DFT results

When a Co atom (bonded to 5 C, and to 2 Al and 2 Ru of the surface) of intact adsorbed CoCp2 on clean RuAl(110) (coverage 1.00 per nm²) is calculated with r2SCAN+rVV10 (remark: partly dissociated, with a bond stretched by over 18%; may be in another magnetic state; at best metastable, as a reacted form is lower), the minimum Co–C bond length is 1.97 Å, the longest Co–C bond length is 2.21 Å, the shortest Co–Al bond length to the surface is 2.42 Å, the max. Co-Al bond length (adsorbate-substrate) is 2.49 Å, the shortest Co–Ru bond length to the surface is 2.66 Å and the max. Co-Ru bond length (adsorbate-substrate) is 2.68 Å.